Calculated properties

interstitial C near the interface of nitrided SiO2 on 4H-SiC(11-20), 0.9 Å into the amorphous SiO2 from interface 2, bonded to 1 N at charge +2, bonded to 1 H + 1 O + 2 Si at charge -2; HISS (remark: one site in one model; the defect moves or rebonds away from this site; the same calculation in HSE06 missed its lab check); (0/-1) charge transition level above the VBM of 4H-SiC 3.18 eV